{"formula": "V2AgLi3K2O8", "sg": "P-4, tetragonal", "xc": "optB88-vdW", "remark": "doubtful", "hole effective mass (harmonic mean over directions) [m0]": 5.334}
{"formula": "ordered ZnSn0.25Si0.75P2", "sg": "C2, monoclinic", "xc": "DFT (PBEsol)", "hole effective mass (harmonic mean over directions) [m0]": 0.322, "energy relative to the composition-weighted average of ZnSnP2 and ZnSiP2 in their I-42d forms [meV/atom]": 13}
{"formula": "Ca2GeP2", "sg": "Cmc21, orthorhombic", "xc": "r²SCAN+D3(BJ)", "hole effective mass (harmonic mean over directions) [m0]": 0.256}
{"formula": "Mg2HgZnSe4", "sg": "I-42m", "xc": "DFT (PBEsol)", "hole effective mass (harmonic mean over directions) [m0]": 0.277, "Hill-averaged shear modulus GH [GPa]": 17.22, "Young's modulus (Voigt–Reuss–Hill average) [GPa]": 46.57, "C11 [GPa]": 66.84, "C12 [GPa]": 46.81, "C13 [GPa]": 45.22}
{"formula": "Y2MgBaO5", "sg": "Immm, orthorhombic", "xc": "DFT (PBEsol)", "remark": "doubtful", "hole effective mass (harmonic mean over directions) [m0]": 1.391}
{"formula": "Sn2HfS3Se3", "sg": "R3, rhombohedral", "xc": "r²SCAN+D3(BJ)", "remark": "doubtful: two programs disagree under rVV10", "hole effective mass (harmonic mean over directions) [m0]": 0.469}
{"formula": "ordered Mg0.4Cd0.2Zn0.4S", "sg": "I-4m2, tetragonal", "xc": "DFT (r2SCAN)", "hole effective mass (harmonic mean over directions) [m0]": 0.590}
{"formula": "ordered In0.4Al0.6P0.8As0.2", "sg": "Imm2, orthorhombic", "xc": "DFT (r2SCAN)", "hole effective mass (harmonic mean over directions) [m0]": 0.403}
{"formula": "InTlCl6", "sg": "C2, monoclinic", "xc": "rev-vdW-DF2", "remark": "doubtful", "hole effective mass (harmonic mean over directions) [m0]": 2.546}
{"formula": "InCdTlBr6", "sg": "P312, trigonal", "xc": "DFT (r2SCAN)", "hole effective mass (harmonic mean over directions) [m0]": 0.760}
{"formula": "silicon(IV) oxide", "sg": "P1, triclinic", "xc": "WC", "hole effective mass (harmonic mean over directions) [m0]": 4.707}
{"formula": "Sc2C3N6", "sg": "R32, rhombohedral", "xc": "DFT (PBEsol)", "hole effective mass (harmonic mean over directions) [m0]": 0.873, "Hill-averaged shear modulus GH [GPa]": 32.84, "Young's modulus (Voigt–Reuss–Hill average) [GPa]": 88.39, "C11 [GPa]": 100.3, "C12 [GPa]": 56.43, "C13 [GPa]": 90.86}
{"formula": "BiMgCs", "sg": "P4/nmm, tetragonal", "xc": "DFT (r2SCAN)", "hole effective mass (harmonic mean over directions) [m0]": 0.447, "Hill-averaged shear modulus GH [GPa]": 10.92, "Young's modulus (Voigt–Reuss–Hill average) [GPa]": 27.12, "C11 [GPa]": 43.45, "C12 [GPa]": 5.79}
{"formula": "IrPTe", "sg": "P213", "xc": "DFT (r2SCAN)", "hole effective mass (harmonic mean over directions) [m0]": 0.349}
{"formula": "Ca5SrSeTe5", "sg": "Cm, monoclinic", "xc": "DFT (r2SCAN)", "hole effective mass (harmonic mean over directions) [m0]": 0.372, "energy relative to the composition-weighted average of Sr6SeTe5 and Ca6SeTe5 in their C2/m forms [meV/atom]": 5.508}
{"formula": "HfTiSiGeO8", "sg": "Imm2", "xc": "DFT (PBEsol)", "hole effective mass (harmonic mean over directions) [m0]": 1.677, "maximum phonon frequency at Γ (simulation cell) [cm^-1]": 859.4}